{"compound": "ordered Ta0.5Nb0.5Co3", "space_group": "P4/mmm", "method": "DFT-PBE", "DOS within ~0.2 eV of E_F [states/eV per atom]": 0.915}